Computed values

With r2SCAN, we obtain for Ar migration by the interstitial mechanism in RuSi [Pm-3m] (at rest Ar takes a site of Si and pushes that atom out, at the highest saddle for diffusion in three dimensions, Ar next to 2 Si and 4 Ru, host Si displaced off the lattice sites) a nearest Ar–Si separation of 2.20 Å, a nearest Ar–Ru separation of 2.44 Å, an Ar–vacancy distance (vacancy on the nearest ideal Si site) of 1.13 Å and an Ar hop length of 1.03 Å. With r2SCAN on HSE06 geometries, we obtain for a substitutional gold impurity at the gallium site (Au_Ga) in wurtzite GaN (charge -1, spin 1/2, about C3v symmetry, nucleus: N with 3 Ga at 1.88 to 1.90 Å and 1 Au at 2.22 Å, 2.22 Å from the atom with the most spin, mean of 3 alike) (remark: in a test radical the isotropic part was over 25% off the all-electron value) an isotropic ¹⁴N hfcc of 4.83 MHz and a nitrogen-14 anisotropic hyperfine parameter (A∥ − a)/2 of 3.29 MHz. With r2SCAN, we obtain for interstitial-type O defect near the boundary of non-crystalline Al2O3 on non-crystalline InGa3Zn2O8 (4.4 Å into the amorphous InGa3Zn2O8 from interface 1, bonded to 1 In + 2 O at charge +2, bonded to 1 Ga + 1 In + 1 Zn at charge -2, Fermi level at the VBM of amorphous InGa3Zn2O8, against O2 molecules) (remark: one site in one model; the defect moves or rebonds away from this site; its depth differs with its charge; not checked against measurements) a formation energy, charge state -1 of 1.61 eV and a formation energy, charge state -2 of 2.08 eV. Calculations on P on Si's site next to a vacancy of Hf in HfSiO4 [I41/amd] (charge -3, C2v symmetry, local vibrational mode: the 2nd highest of 2) with HSE06 at r2SCAN's lattice (remark: its lab check passed, but had no case like this; may lie within the host's longitudinal optical band) yield a harmonic frequency of 1161 cm-1. Calculations on an α-In2Se3-type monolayer of In2SeTe2 (Se-In-Te-In-Te from the bottom) (the polar form is the one with its fourfold metal below, in a form with sixfold metals and the middle anion off-centre, on the polar form's lattice) with r2SCAN (remark: not checked against measurements; rough, as the gap is nearly or fully closed) yield an energy measured from that of the polar configuration of 37.75 meV per 5-atom cell. Calculations on S on O's site next to interstitial H in monoclinic HfO2 [P21/c] (charge 0, spin 1/2, on the O site with 3 Hf at a mean 2.08 Å, about C1 symmetry, nucleus: O with 4 Hf at 2.14 to 2.28 Å, 4.58 Å from the atom with the most spin) with r2SCAN on HSE06 geometries (remark: this charge is never the stable one) yield an e²qQ/h for ¹⁷O of -0.87 MHz and a spin density integrated over the atom's Voronoi cell of 0.020 electrons. Calculations on a pair made of a substitutional nitrogen impurity at the oxygen site and a missing oxygen atom (N_O–V_O) in theta-Al2O3 (charge 0, spin 1/2, on the O site with 3 Al at a mean 1.83 Å and the O site with 4 Al at a mean 1.93 Å, about Cs symmetry, nucleus: Al with 4 O at 1.87 to 1.95 Å and 1 N at 1.89 Å, 3.43 Å from the atom with the most spin, mean of 2 alike) with DD-PBE0 on HSE06 geometries (remark: this charge is never the stable one) yield an aluminum-27 nuclear quadrupole coupling eQV_zz/h of -13.2 MHz and a spin density integrated over the atom's Voronoi cell of 0.090 electrons. Calculations on the reaction TiCpCl3* → TiCpCl2* + Cl* on Si-terminated C54-TiSi2(111) precovered with 13.9 H per nm² (1.36 nm² cell) with RPBE//rev-vdW-DF2 (remark: the surface itself rearranges; may include a further rebuilding of the surface) yield an energy of the activated complex relative to the reactant in the gas phase of 1.66 eV. With PBEsol, we obtain for a single Fe adatom on the Mo(211) surface (remark: the same calculation in r2SCAN+rVV10 missed its lab check on metal adatoms) an adatom adsorption energy E_ads (gas-phase atom as zero, negative if bound) of -5.225 eV. Calculations on a free-standing (101)-oriented anatase TiO2 film (I41/amd, 6 cation layers thick) (p(2×1), clean surfaces, 1 substitutional Mg at Ti sites with 1 O vacancy per 39 Å² cell, dopants in the middle of the film) with r2SCAN+rVV10 (remark: not checked against measurements) yield an average change in bond vectors upon doping, cation layer 1 counted inward from the surface, mean over both sides of 0.01 Å, an average change in bond vectors upon doping, cation layer 2 counted inward from the surface, mean over both sides of 0.05 Å and an average change in bond vectors upon doping, cation layer 3 counted inward from the surface, mean over both sides of 0.30 Å. Calculations on one Zr atom on a substrate-free 1T-TiS2 single layer with an isolated S vacancy in the upper atomic plane of S (TS for passing through the sheet) with r2SCAN+rVV10 yield a z coordinate relative to the sheet's mid-plane of -0.51 Å, an atoms-in-molecules (AIM) charge on Zr of 1.86 e, a Hirshfeld atomic spin moment, Zr of 0.01 μ_B, a total spin moment M_tot of 2 μ_B, a minimum Zr–S separation of 2.31 Å and a minimum Zr–Ti separation of 2.94 Å. With rev-vdW-DF2, we obtain for the CCCHCC adsorbate on the Al/Ru-terminated RuAl(110) facet a q_ads (Bader) of -2.47 e, an adsorption-induced work function shift Δφ for a surface area of 1.01 nm² per adsorbate of -0.03 eV and a maximum harmonic vibrational wavenumber of the adsorbate of 3028 cm-1. Calculations on a near-interface Ge vacancy in SiO2/Ge(001) (on the Ge side, 7.7 Å from interface 1, site with 4 Ge nearest neighbors, Fermi level at the Ge valence band maximum, Ge reservoir) with r2SCAN (remark: one site in one model; not checked against measurements) yield a formation energy, charge state -4 of 4.10 eV. Calculations on H loss from CH3NH* to give CH2NH* and H* on the Si-terminated (210) facet of HfSi (axis convention b < c < a) with rev-vdW-DF2 (remark: not checked against measurements) yield a reaction energy relative to isolated adsorbed species, without coadsorbate interactions of 0.14 eV. Calculations on an H atom (neighbours Ga at 1.66 Å (which has 4 O), Ga at 1.75 Å (4 O); nearest O at 2.35 and 2.40 Å) at an O vacancy with one H 3.9 Å away (charge -1; as H on metal; the missing O was bonded to 1 In, 2 Ga and 1 Zn; the metals nearest to the vacant site are Ga at 1.8 Å, In at 2.0 Å, In at 2.2 Å, Zn at 2.5 Å and In at 3.2 Å) in amorphous InGaZnO_x (In/Ga/Zn molar ratio 1/2/1) with LAK on r2SCAN geometries (remark: such values missed their lab check, which had only other elements; a learned potential made the glass; the structure isn't a minimum in HSE06; metals trap two of the electrons, and in HSE06 such forms are almost never as stable as charge +1) yield an electric quadrupole coupling constant C_Q of the ²H nucleus of 0.092 MHz and an asymmetry parameter of the nuclear quadrupole interaction of 0.12. Calculations on an In atom (bonded to 5 O at 2.05 to 2.18 Å) in amorphous In-Ga-Zn oxide (In:Ga:Zn = 3:2:1) (defect-free, quenched sample 6) with HSE06 on r2SCAN geometries (remark: such values missed their lab check, which had only other elements; a learned potential made the glass) yield a C_Q(¹¹⁵In) of 153 MHz. With r2SCAN, we obtain for SiO2 [P41212] (α-cristobalite structure, in tension along [100], other stresses relaxed) a volume strain ε_V in tension at ε = 32.5% of 13.0 %, a volume strain ε_V in tension at ε = 35% of 13.3 %, a volume strain ε_V in tension at ε = 36.7% of 13.6 %, a volume strain ε_V in tension at ε = 37.1% of 14.0 %, a volume strain ε_V in tension at ε = 37.5% of 14.0 % and a volume strain ε_V in tension at ε = 38.1% of 14.4 %. With HSE06, we obtain for Ta on Hf's site next to a vacancy of Hf in HfZrO4 [Pc] (an ordered alloy, in its lowest form at each charge) (remark: not checked against measurements) a relaxation volume at charge -1, Fermi level at the top of the valence band of 0.0 Å^3, a relaxation volume ΔV_rel of the -1 charge state, Fermi energy at the conduction band edge of -1.8 Å^3, a strain derivative of the defect formation energy, dE_f/dε, for biaxial tension in the (001) plane, q = -1, E_F at the VBM of 91 meV/% and a first derivative of the defect formation energy with respect to tensile strain, [100] uniaxial stress, q = -1, Fermi level pinned at the top of the valence band of 81 meV/%. Calculations on a substitutional lithium impurity at the zirconium site (Li_Zr) in monoclinic ZrO2 (charge -2, spin 1/2, about C1 symmetry, nucleus: O with 2 Zr at 1.96 to 1.99 Å and 1 Li at 2.15 Å, 2.82 Å from the atom with the most spin) with HSE06 (remark: this charge is never the stable one) yield an oxygen-17 hyperfine interaction tensor eigenvalue closest to zero of 0.09 MHz, a principal component of A(¹⁷O) with the second-largest magnitude of 0.19 MHz, a ¹⁷O A-tensor eigenvalue of largest magnitude of -9.32 MHz and a core contribution to the ¹⁷O Fermi contact term of 2.41 MHz. Calculations on an O atom (bonded to 2 In and 2 Zn; 2.55 Å from the defect) at interstitial H (charge -1; as H on metal; nearest metals In at 1.8 Å, In at 1.9 Å, Zn at 2.8 Å, Ga at 2.9 Å and Zn at 3.2 Å) in amorphous InGaZnO_x (In/Ga/Zn molar ratio 5/1/3) with HSE06 on r2SCAN geometries (remark: such values missed their lab check; a learned potential made the glass; usually not the lowest form at this charge) yield a nuclear quadrupole coupling constant C_Q of ¹⁷O of -0.96 MHz. Calculations on the Si–N scission of a water-solvated silicon nitride cluster (Si(NHSiH3)F2-NHSiH3) by H3PO4 in combination with the H3O⁺ cation (with 3 extra waters treated explicitly, 1 mol L⁻¹ preassembled etchant, via an associative path other than the lowest path identified) with PBE0-D3(BJ)/SMD//B3LYP-D4 (remark: this method missed its lab check; ωB97M-V's Si-N barriers are far below those from measured etch rates) yield a Gibbs energy of activation at 25 °C taken as the largest increase from the reactants or any preceding minimum of 55.9 kJ/mol. Calculations on Sn on C's site next to interstitial C in C [Fd-3m] (charge -1, Cs symmetry, local vibrational mode: the 2nd highest of 5 found about its light atoms) with r2SCAN (remark: the defect has a further local mode, which wasn't calculated) yield a KE(defect C)/KE(mode) of 0.53, a fractional contribution to the mode kinetic energy from one C neighbor 1.37 Å from the defect's C of 0.21, a fractional contribution to the mode kinetic energy from one C neighbor 1.39 Å from the defect's C of 0.20, a fractional contribution to the mode kinetic energy from one C neighbor 1.32 Å from the defect's C of 0.04 and an angle between ⟨111⟩ and the displacement of the defect C atom of 12 °. With r2SCAN, we obtain for interstitial Sn in amorphous HfO2 (q = +3 e, Fermi level in mid-gap, arithmetic mean over the global-minimum sites of the cells) (remark: not checked against measurements; a learned potential made the glass; the glass settled further in some cells) an insertion energy relative to bulk Sn of 2.10 eV and an E_sol (ref. free Sn atom) of -1.03 eV. Calculations on the etch step (*N)2SiF2 + HF(g) + HF(g) → (*N)SiF3 + *NH + HF(g) (HF breaking the Si-N back bond, with a second HF as the proton's relay; once the site has reacted with 1 HF) on β-Si3N4(10-10) with 4.5 NH2 and 4.5 NH per nm² (1.32 nm² cell) with r2SCAN+rVV10 (remark: this method missed its lab check on barriers; a higher saddle may lie on the way) yield a transition-state energy minus the sum of the isolated reactant energies of 0.16 eV and a reverse activation barrier with respect to the adsorbed final state of 1.83 eV.